Simulation summary

DFT-PBE run on Ni2CuSn in F-43m (remark: without LO-TO splitting) finished: highest phonon wavenumber at q = 0 (without LO–TO splitting) = 212 cm⁻¹
DFT-PBE run on nickeline (NiAs), P = 2.5 GPa (remark: without LO-TO splitting) finished: highest phonon wavenumber at q = 0 (without LO–TO splitting) = 286 cm⁻¹
MACE-MPA-0 (machine-learned potential) run on HfZrTi2S8 in Amm2 (remark: without LO-TO splitting) finished: highest phonon wavenumber at q = 0 (without LO–TO splitting) = 322 cm⁻¹
DFT (LDA) run on CSiO4 in F-43m (remark: without LO-TO splitting) finished: highest phonon wavenumber at q = 0 (without LO–TO splitting) = 1318 cm⁻¹
SevenNet-l3i5 (machine-learned potential) run on PbSi5C5Sn in P3m1 (remark: without LO-TO splitting) finished: highest phonon wavenumber at q = 0 (without LO–TO splitting) = 793 cm⁻¹
DFT-r2SCAN run on GaS, nanosheet (remark: without LO-TO splitting) finished: highest phonon wavenumber at q = 0 (without LO–TO splitting) = 374 cm⁻¹
DFT-PBEsol run on LiPdGa2 in Fm-3m, P = 15 GPa (remark: without LO-TO splitting) finished: highest phonon wavenumber at q = 0 (without LO–TO splitting) = 425 cm⁻¹
DFT-PBE run on Al3As2Bi in P3m1 (remark: without LO-TO splitting) finished: highest phonon wavenumber at q = 0 (without LO–TO splitting) = 346 cm⁻¹
GFN1-xTB (tight binding) run on In6NAs5 in P3m1 (remark: without LO-TO splitting) finished: highest phonon wavenumber at q = 0 (without LO–TO splitting) = 434 cm⁻¹
DFT-PBE run on TlPbI3 in Pm-3m (remark: without LO-TO splitting) finished: highest phonon wavenumber at q = 0 (without LO–TO splitting) = 72 cm⁻¹
DFT-PBE run on RbCuTe in P4/nmm, +1% biaxial strain in the (001) plane, other dimensions held (remark: without LO-TO splitting) finished: highest phonon wavenumber at q = 0 (without LO–TO splitting) = 112 cm⁻¹
PET-MAD-S 1.6 (machine-learned potential) run on CaPbAl4Te8 in P422 (remark: without LO-TO splitting) finished: highest phonon wavenumber at q = 0 (without LO–TO splitting) = 364 cm⁻¹
MACE-MPA-0 (machine-learned potential) run on CuZnSn2O6 in R3 (remark: without LO-TO splitting) finished: highest phonon wavenumber at q = 0 (without LO–TO splitting) = 558 cm⁻¹
PET-OMat-S (machine-learned potential) run on Ir2RhAl3 in P4/mmm (remark: without LO-TO splitting) finished: highest phonon wavenumber at q = 0 (without LO–TO splitting) = 398 cm⁻¹
PET-OMAD-S (machine-learned potential) run on CsRbGeBr3I3 in C2 (remark: without LO-TO splitting) finished: highest phonon wavenumber at q = 0 (without LO–TO splitting) = 196 cm⁻¹
PET-OMat-S (machine-learned potential) run on L10 NiFe, +1% biaxial strain parallel to (001) (remark: without LO-TO splitting) finished: highest phonon wavenumber at q = 0 (without LO–TO splitting) = 280 cm⁻¹
SevenNet-0 (machine-learned potential) run on MgHgHF3 in Cmcm (remark: without LO-TO splitting) finished: highest phonon wavenumber at q = 0 (without LO–TO splitting) = 2277 cm⁻¹
PET-MAD-S 1.6 (machine-learned potential) run on rock-salt TiN, uniaxial [111] strain of -0.75% (remark: without LO-TO splitting) finished: highest phonon wavenumber at q = 0 (without LO–TO splitting) = 537 cm⁻¹
SevenNet-0 (machine-learned potential) run on TaNb3O8 in Cmmm (remark: without LO-TO splitting) finished: highest phonon wavenumber at q = 0 (without LO–TO splitting) = 601 cm⁻¹
SevenNet-l3i5 (machine-learned potential) run on CrMoO6 in P4mm (remark: doubtful: it relaxed to a cell whose proportions differ from the given one's by over 8%; without LO-TO splitting) finished: highest phonon wavenumber at q = 0 (without LO–TO splitting) = 1080 cm⁻¹
MACE-MPA-0 (machine-learned potential) run on Y2AgO4 in I4/mmm (remark: without LO-TO splitting) finished: highest phonon wavenumber at q = 0 (without LO–TO splitting) = 664 cm⁻¹
DFT-PBEsol run on LiFeN in P6_3mc (remark: without LO-TO splitting) finished: highest phonon wavenumber at q = 0 (without LO–TO splitting) = 750 cm⁻¹
PET-OMAD-S (machine-learned potential) run on Zr5SiN8 in F-43m (remark: without LO-TO splitting) finished: highest phonon wavenumber at q = 0 (without LO–TO splitting) = 795 cm⁻¹
PET-OMAD-S+D3(BJ) (machine-learned potential) run on InAlPSb in Pmm2, uniaxial [001] strain of -3% (remark: without LO-TO splitting) finished: highest phonon wavenumber at q = 0 (without LO–TO splitting) = 396 cm⁻¹